Compound	Symmetry	Functional	Result
hexagonal Sn2Al3CoSc3	P-62m, hexagonal	r2SCAN meta-GGA	unscreened plasma energy of free electrons 3.04 eV; least unscreened plasma energy over polarisations 2.89 eV; lowest plasmon 15.11 eV; sunlight absorbed by an opaque piece 50 %; daylight through a 10 nm film 21 %; width of hyperbolic range 0.00 eV
monoclinic ThK2Br8	C2/m, monoclinic	r2SCAN+rVV10	formation energy -1.6 eV per atom
trigonal CoZnTeO6	P-31c, trigonal	r2SCAN+U	hole mass (in the ab plane) 11 m_e; hole mass (along c) 3.1 m_e
trigonal CeLi2KSb2	P-3m1, trigonal	r2SCAN+rVV10	mean Bader charge (K) 0.74 e; mean Bader charge (Li) 0.85 e; mean Bader charge (Ce) 1.54 e; mean Bader charge (Sb) -2.00 e
tetragonal PdTiLa2As2O2	P-4m2, tetragonal	r2SCAN meta-GGA	field gradient Vzz (La) 6.74 ×10²¹ V/m²; field gradient's asymmetry (La) 0.41; quadrupole coupling size (La) 33.6 MHz; highest NQR line (La) 7.07 MHz; field gradient Vzz (Ti) 3.43 ×10²¹ V/m²; field gradient's asymmetry (Ti) 0.00
NiIrSe4	P2/m	r2SCAN+rVV10	elastic constant (C11) 75.4 GPa; elastic constant (C12) 32.1 GPa; elastic constant (C13) 41.7 GPa; elastic constant (C22) 176 GPa; elastic constant (C23) 56.7 GPa; elastic constant (C33) 183 GPa
SrRh4Zn8	I4/mmm	r2SCAN meta-GGA	absorption of a small sphere in water (400 to 700 nm) 22 μm²/μm³; absorption of a small sphere in water (700 to 1350 nm) 5.6 μm²/μm³
BiCu2O4	Fddd	r2SCAN+U	mean Bader basin volume (Bi) 15.5 Å³; mean Bader basin volume (Cu) 9.5 Å³; mean Bader basin volume (O) 12.2 Å³
tetragonal Al4MnCdSe8	P-4, tetragonal	r2SCAN+rVV10	formation energy -1.0 eV per atom
monoclinic Sn5Al2Ca5	C2/m, monoclinic	r2SCAN meta-GGA	volume 27 Å³ per atom
VSe4Br	C2/c	r2SCAN+rVV10	electron mass (at 3° from c) 0.83 m_e; electron mass (along b) 5.0 m_e; electron mass (at 3° from the normal to the bc plane) 8.6 m_e
rhombohedral ZnHfS3O12	R3c, rhombohedral	HSE06 hybrid DFT	calculated band gap 6.7 eV